- bare (010) surface plane of NiSi (Pnma indexing, shortest cell edge along b), bis(ethylcyclopentadienyl)ruthenium adsorbed on a full inhibitor layer of butanethiol (bound by BuSH → C4H9S* + H*; 4.4 per nm²), less one molecule per cell,, 1.13 nm² supercell: r²SCAN+rVV10 (remark: a better pose may have been missed; the reference layer relaxed to a lower form; the slab has a lower form) d_min(C_molecule–H_inhibitor) 2.72 Å, h(Ru) of the precursor above the uppermost heavy atom of the unperturbed layer 3.0 Å, sum of the Bader net atomic charges over the adsorbed molecule 0.01 e
- bare TiN(100), Mo(CO)6 adsorbed on a full inhibitor layer of methanethiol (bound by MeSH → CH3S* + ½ H2; 6.2 per nm²), 1.78 nm² cell: r²SCAN+rVV10 d_min(C_molecule–H_inhibitor) 2.83 Å, h(Mo) of the precursor above the uppermost heavy atom of the unperturbed layer 3.2 Å, sum of the Bader net atomic charges over the adsorbed molecule -0.02 e
- amorphous MoO3 with 4.1 OH per nm² (a model of molybdenum's native oxide), bis(ethylcyclopentadienyl)ruthenium adsorbed on a full inhibitor layer of butanethiol (bound by BuSH + OH* → C4H9S* + H2O; 4.1 per nm²), less one molecule per cell,, 1.46 nm² cell: r²SCAN+rVV10 (remark: one patch of a glass that a learned potential made) d_min(C_molecule–H_inhibitor) 2.53 Å, h(Ru) of the precursor above the uppermost heavy atom of the unperturbed layer -1.4 Å, sum of the Bader net atomic charges over the adsorbed molecule 0.16 e
- clean Mo(110), (cyclopentadienyl)indium adsorbed on a full inhibitor layer of aniline (bound by aniline → C6H6N* + ½ H2; 2.6 per nm²), 1.54 nm² supercell: r²SCAN+rVV10 d_min(C_molecule–H_inhibitor) 2.74 Å, h(In) of the precursor above the uppermost heavy atom of the unperturbed layer 5.1 Å, sum of the Bader net atomic charges over the adsorbed molecule 0.02 e
- clean Cu(111), dicobalt hexacarbonyl tert-butylacetylene adsorbed on a full inhibitor layer of aniline (bound by aniline → C6H6N* + ½ H2; 5.4 per nm²), less one molecule per cell,, 1.48 nm² supercell: r²SCAN+rVV10 d_min(C_molecule–H_inhibitor) 2.68 Å, h(Co) of the precursor above the uppermost heavy atom of the unperturbed layer 3.8 Å, sum of the Bader net atomic charges over the adsorbed molecule -0.03 e
- clean W(110), W(CO)6 adsorbed on a full inhibitor layer of butanethiol (bound by BuSH → C4H9S* + ½ H2; 6.1 per nm²), less one molecule per cell,, 1.48 nm² supercell: r²SCAN+rVV10 (remark: the reference layer relaxed to a lower form) d_min(C_molecule–H_inhibitor) 2.69 Å, h(W) of the precursor above the uppermost heavy atom of the unperturbed layer 2.1 Å, sum of the Bader net atomic charges over the adsorbed molecule -0.13 e
- clean Ru(101̄0), tetrakis(dimethylamido)hafnium adsorbed on a full inhibitor layer of (dimethylamino)trimethylsilane (bound by SiMe3(NMe2) → SiC5H14N* + ½ H2; 2.2 per nm²), 0.92 nm² supercell: r²SCAN+rVV10 (remark: crowded by its periodic images; its electronic state is in doubt; r2SCAN+rVV10's magnetism here may be an artefact; the inhibitors move aside, over an unknown barrier) d_min(C_molecule–H_inhibitor) 2.53 Å, h(Hf) of the precursor above the uppermost heavy atom of the unperturbed layer 0.9 Å, sum of the Bader net atomic charges over the adsorbed molecule -0.01 e
- clean Pt(111), tricarbonyl(trimethylenemethane)ruthenium adsorbed on a full inhibitor layer of acetic acid (bound by AcOH → C2H3O2* + ½ H2; 7.2 per nm²), less one molecule per cell,, 1.67 nm² supercell: r²SCAN+rVV10 d_min(C_molecule–H_inhibitor) 2.72 Å, sum of the Bader net atomic charges over the adsorbed molecule -0.01 e
- methylated amorphous SiO2 (a model of SiOCH), with 2.8 Si-CH3 and 1.4 OH per nm², bis(ethylcyclopentadienyl)ruthenium adsorbed on a full inhibitor layer of (3-aminopropyl)triethoxysilane (bound by APTES + H* → SiC7H18NO2* + C2H6O; 0.7 per nm²), 1.45 nm² cell: r²SCAN+rVV10 (remark: one patch of a glass that a learned potential made; the slab may have a lower form) d_min(C_molecule–H_inhibitor) 2.70 Å, h(Ru) of the precursor above the uppermost heavy atom of the unperturbed layer -0.8 Å, sum of the Bader net atomic charges over the adsorbed molecule 0.01 e